Calculated properties

Calculations on gaseous RhF2 with PBE0-D3(BJ) yield a dipole moment of 0.00 D, a HOMO energy of -8.40 eV, a calculated HOMO-LUMO gap of 4.02 eV, a zero-point energy of 9.7 kJ/mol, a standard entropy at 298 K of 271 J/(mol K) and a harmonic wavenumber of the strongest infrared band of 703 cm-1.
Calculations on a single Mn atom on free-standing graphene with a mono-H-terminated divacancy (4 rim atoms, one H each) with RPBE on r²SCAN+rVV10 geometries (remark: not checked against measurements; a trap on the path costs more to leave; assumes that the spin changes freely) yield a barrier to pass through the sheet from where it lands of 0.29 eV.
Calculations on BH3 adsorbed on Ru(0001), with a quarter layer of O in hcp hollows (2×2) (coverage 0.99 per nm², intact) with rev-vdW-DF2 (remark: not checked against measurements; counts from the monomer, though the vapour can be largely dimers; at best metastable, as a reacted form is lower in r2SCAN+rVV10) yield an adsorption energy (negative if bound) of -2.20 eV.
With r²SCAN on HSE06 geometries, we obtain for the tin-carbon pair (Sn$_\text{Si}$–C$_\text{Si}$) in alpha-quartz silicon dioxide (charge +1, spin 1/2, about C1 symmetry) a net spin on all the C atoms of 0.00 electrons, a net spin on all the O atoms of 1.01 electrons, a net spin on all the Si atoms of -0.01 electrons and a net spin on all the Sn atoms of 0.00 electrons.
With LAK on r²SCAN geometries, we obtain for an H that isn't a hydroxyl's at an O vacancy holding two H (charge +1; with a neutral H atom or a hole on O) in low-density a-InGaZnO$_{4}$ model with ρ = 4.75 g·cm⁻³ (remark: not checked against measurements; a learned potential made the glass; such forms are almost never the stable ones; some sites aren't minima in HSE06; some sites ionize in HSE06) an isotropic ¹H hyperfine coupling (mean over 4 sites) of 581 MHz, an isotropic ¹H hyperfine coupling (lowest of 4 sites) of 17 MHz, an isotropic ¹H hyperfine coupling (highest of 4 sites) of 1086 MHz and a scatter (1σ) of the isotropic ¹H hyperfine coupling (over 4 sites) of 563 MHz.
Calculations on the initial uptake of dicarbonyl(cyclopentadienyl)cobalt with no inhibitor on Cu2O(100) with 5.6 bridging OH per nm² (a model of copper's native oxide) versus amorphous SiO2 with 4.1 OH per nm² (precursor at 10 Pa) with transition-state theory on optB88-vdW//r²SCAN+rVV10 (no better than guessing on published processes) (remark: r2SCAN+rVV10 missed its lab check on sticking probabilities; first steps on ideal surfaces, not a film's selectivity; one patch of a glass that a learned potential made; the slab has a lower form; this approach missed its lab check on selectivity; uptake on SiO2 may be too low; uptake on oxidised Cu may be too low) yield a log10 of the uptake rate on oxidised Cu over that on SiO2 (150 °C) of 3.1, a log10 of the uptake rate on oxidised Cu over that on SiO2 (250 °C) of 2.2 and a log10 of the uptake rate on oxidised Cu over that on SiO2 (350 °C) of 1.6.
With rev-vdW-DF2, we obtain for Mo((CH3)3CN)2(N(CH3)2)2 adsorbed on Si-terminated Mo5Si3(110) (remark: this method missed its lab check on binding energies; some starts fell apart, so it may be short-lived) a harmonic free energy of adsorption at 10 Pa (200 °C) of -0.37 eV, a harmonic free energy of adsorption at 10 Pa (300 °C) of 0.01 eV and a harmonic free energy of adsorption at 10 Pa (400 °C) of 0.38 eV.
With B2GP-PLYP-D3(BJ)//ωB97X-D3(BJ), we obtain for dissociative ionization of gaseous AlClBr$_{2}$ into AlClBr + Br⁺ + 2 e⁻ by electron impact (remark: not checked against measurements) a thermochemical threshold energy at 0 K of 15.84 eV.
Calculations on interstitial hydrogen in amorphous indium gallium oxide (In:Ga = 2:1) (charge -1, as a hydroxyl whose O is bonded to In at 2.21 Å, In at 2.27 Å, In at 2.33 Å, with the next O 2.42 Å from H) with r²SCAN (remark: a learned potential made the glass; this method's wavenumbers just missed their lab check) yield a harmonic O-H stretch wavenumber of 3624 cm-1, a O-H bond length of 0.973 Å and a Bader charge of H of 0.59 e.
Calculations on B on Ge's site in zinc-blende SiGe (F-43m) (an ordered alloy, charge -1, Td symmetry, local vibrational mode: the 2nd highest of 2, 3-fold degenerate, in a phonon gap) with r²SCAN yield a share of the mode's kinetic energy (on a Si 2.10 Å from the defect's B, the highest in share of 4 such) of 0.13, a share of the mode's kinetic energy (on the defect's B) of 0.13, a share of the mode's kinetic energy (on a Si 2.10 Å from the defect's B, the 2nd highest in share of 4 such) of 0.13, a share of the mode's kinetic energy (on a Si 2.10 Å from the defect's B, the 3rd highest in share of 4 such) of 0.13, a share of the mode's kinetic energy (on a Si 2.10 Å from the defect's B, the 4th highest in share of 4 such) of 0.13 and a share of the mode's kinetic energy (on a nearby Ge, the highest in share of 3 such) of 0.02.
Calculations on gaseous IrF6 (name: iridium hexafluoride) with PBE0-D3(BJ)//ωB97X-D3(BJ) (remark: not checked against measurements) yield a vertical ionization energy of 13.34 eV and an adiabatic ionization energy of 13.18 eV.
With DD-r²SCAN, we obtain for an oxygen-site vacancy in C-type yttria (net spin 0 μB at charge +2 and 1 μB at charge +1) a transition level above valence band (+2/+1) of 3.65 eV and a transition level below conduction band (+2/+1) of 3.17 eV.
With r²SCAN+rVV10, we obtain for an antiparallel bilayer of GaS in AbbA BaaB stacking (sites lettered from the bottom, anions in capitals) (remark: not checked against measurements) a valence band maximum relative to the vacuum above (at 0.17 of the way from Γ to K) of -6.198 eV, a share of the valence band maximum on layer 1 from the bottom of 50 %, a share of the valence band maximum on layer 2 from the bottom of 50 %, a conduction band minimum relative to the vacuum above (at M) of -3.832 eV, a share of the conduction band minimum on layer 1 from the bottom of 50 % and a share of the conduction band minimum on layer 2 from the bottom of 50 %.
With HSE06-D3(BJ)//r²SCAN+rVV10, we obtain for the reaction Sc (adatom) + Ga (top layer) → Sc (top layer) + Ga (adatom) (an adatom's exchange into the top layer) on bare GaN(10-10) surface (1.32 nm² cell) (remark: not checked against measurements) an activation barrier of 0.38 eV and a reverse barrier of 2.09 eV.
Calculations on the reaction Hf(acnac)2* + Hacnac(g) → Hf(acnac)3* + H* (on O) (acnac = 4-iminopent-2-en-2-olate) at a top Hf atom (originally bonded to 5 O) on clean amorphous HfO$_{2}$ surface (1.19 nm² cell) with r²SCAN+rVV10 (remark: not checked against measurements; a state may be metastable; crowded by its periodic images; one patch of a glass that a learned potential made) yield a reaction energy of the ligand's uptake of -1.37 eV.
Calculations on chlorine replacing nitrogen in h-boron nitride with G0W0 from r²SCAN + r²SCAN+rVV10 relaxation energies (remark: the host's gap may be too narrow; not converged with the cell's size; not checked against measurements) yield a transition level above valence band (0/-2) of 5.36 eV.